At the harmonic transition-state theory on RPBE//rev-vdW-DF2 level, the reaction Ir(C2H4)2(acac)* → Ir(C2H4)(acac)* + C2H4* on Ir(111) precovered with 6.2 CH3 per nm² (1.61 nm² cell, acac: acetylacetonate) (remark: a lower path may have been missed; no saddle was found on the path; may be too fast, as any rise to the separated fragments isn't counted) shows a base-10 logarithm of the reaction probability per incident gas molecule at 300 °C, if not blocked by the layer of -48.5.
At the harmonic transition-state theory on rev-vdW-DF2 level, the reaction MoO2I2* → MoOI2* + O* on Mo(321) precovered with 5.4 I per nm² (1.11 nm² cell) (remark: this method missed its lab check on clean surfaces' barriers; the barrier may be far too high, as the path may not begin at the reactant's lowest pose; may be too fast, as any rise to the separated fragments isn't counted) shows a base-10 logarithm of the reaction probability per incident gas molecule at 300 °C, if not blocked by the layer of 0.0.
According to harmonic transition-state theory on RPBE//rev-vdW-DF2, the reaction Rh(EtCp)(cod)* → Rh(cyclo[C(CHCH3)CHCHCHCH])(cod)* + H* on Rh(211) precovered with 7.9 NH per nm² (1.78 nm² cell, cod: 1,5-cyclooctadiene) (remark: any barrier to entering the layer is left out; may be too fast, as any rise to the separated fragments isn't counted) has a base-10 logarithm of the reaction probability per incident gas molecule at 300 °C, if not blocked by the layer of -15.6.
At the harmonic transition-state theory on r2SCAN+rVV10//rev-vdW-DF2 level, the reaction Ru(C2H5)Cp(CO)2* → Ru(CH3CH)Cp(CO)2* + H* on Ru(10-15) precovered with 4.1 C2H5 per nm² (1.69 nm² cell) (remark: the same calculation in rev-vdW-DF2 missed its lab check on clean surfaces' barriers; any barrier to entering the layer is left out; may be too fast, as any rise to the separated fragments isn't counted) shows a base-10 logarithm of the reaction probability per incident gas molecule at 300 °C, if not blocked by the layer of 0.0.
At the harmonic transition-state theory on rev-vdW-DF2 level, the reaction SiH3N(CH3)2* → N(CH3)2* + SiH3* on Si-terminated tetragonal MoSi2(112) precovered with 19.4 Mo per nm² (1.24 nm² cell) (remark: this method missed its lab check on clean surfaces' barriers; the barrier may be too high, as the path starts above the reactants' lowest state; the surface itself rearranges; the layer rearranges into a higher form than its reference, and a lower one may exist; may be too fast, as any rise to the separated fragments isn't counted) shows a log10 of the reactive sticking probability at 300 °C of 0.0.
According to harmonic transition-state theory on r2SCAN+rVV10//rev-vdW-DF2, the reaction Ru(EtCp)2* → Ru(EtCp)* + (EtCp)* on Al-terminated RuAl(100) precovered with 13.6 H per nm² (slab area 1.61 × 10⁻¹⁴ cm² per cell) (remark: the same calculation in rev-vdW-DF2 missed its lab check on clean surfaces' barriers; any barrier to entering the layer is left out; DFT didn't follow the whole path; may be too fast, as any rise to the separated fragments isn't counted) has a base-10 logarithm of the reaction probability per incident gas molecule at 300 °C, if not blocked by the layer of -3.0.
According to harmonic transition-state theory on RPBE//rev-vdW-DF2, the reaction Ni(acac)2* → Ni(acac)* + acac* on Ni/Si-terminated NiSi(111) precovered with 2.6 H per nm² (1.54 nm² cell, acac: acetylacetonate) (remark: the layer rearranges into a higher form than its reference, and a lower one may exist; the path may rise further; only an estimate, as no saddle converged; may be too fast, as any rise to the separated fragments isn't counted; DFT didn't follow the whole path) has a base-10 logarithm of the reaction probability per incident gas molecule at 300 °C, if not blocked by the layer of -16.1.
According to harmonic transition-state theory on optB88-vdW//rev-vdW-DF2, the reaction Cu(hfac)(cod)* → Cu(hfac)* + cod* on Al-terminated θ-CuAl2(001) precovered with 1.6 CH3CH(CH2)CH3 per nm² (1.83 nm² cell, cod: 1,5-cyclooctadiene, hfac: hexafluoroacetylacetonate) (remark: the same calculation in rev-vdW-DF2 missed its lab check on clean surfaces' barriers; the layer has a lower arrangement that the search missed; the saddle has no imaginary mode on a rigid slab; the surface itself rearranges; the layer rearranges into a lower form than its reference; may be too fast, as any rise to the separated fragments isn't counted; further bonds break past the saddle) has a base-10 logarithm of the reaction probability per incident gas molecule at 300 °C, if not blocked by the layer of 0.0.
According to harmonic transition-state theory on rev-vdW-DF2, the reaction Ni(dmap)2* → Ni(dmap)* + dmap* on Al/Ni-terminated NiAl(110) precovered with 11.0 H per nm² (1.64 nm² cell, dmap: 1-dimethylamino-2-propoxide) (remark: this method missed its lab check on clean surfaces' barriers; the barrier may be far too high, as the path may not begin at the reactant's lowest pose; the saddle has no imaginary mode on a rigid slab; the surface itself rearranges; a lower path may have been missed; any barrier to entering the layer is left out; DFT didn't follow the whole path; may be too fast, as any rise to the separated fragments isn't counted) has a base-10 logarithm of the reaction probability per incident gas molecule at 300 °C, if not blocked by the layer of 0.0.
According to harmonic transition-state theory on rev-vdW-DF2, the reaction WOF4* → WOF3* + F* on Si-terminated tetragonal WSi2(112) precovered with 14.5 F per nm² (1.24 nm² cell) (remark: this method missed its lab check on clean surfaces' barriers; the layer has a lower arrangement that the search missed; the surface itself rearranges; the layer rearranges into a higher form than its reference, and a lower one may exist; may include a further rebuilding of the surface; may be too fast, as any rise to the separated fragments isn't counted) has a base-10 logarithm of the reaction probability per incident gas molecule at 300 °C, if not blocked by the layer of -17.8.
According to harmonic transition-state theory on r2SCAN+rVV10//rev-vdW-DF2, the reaction Ti(N(CH3)2)3(Cp)* → Ti(CH3NCH2)(N(CH3)2)2(Cp)* + H* on Si-terminated C54-TiSi2(111) precovered with 17.6 Ti per nm² (slab area 1.82 × 10⁻¹⁴ cm² per cell) (remark: the same calculation in rev-vdW-DF2 missed its lab check on clean surfaces' barriers; the program warned about an electronic state; may be too fast, as any rise to the separated fragments isn't counted) has a log10 of the reactive sticking probability at 300 °C of 0.0.